SrGaP in P4/nmm / r2SCAN meta-GGA / heat of formation: -0.8 eV atom⁻¹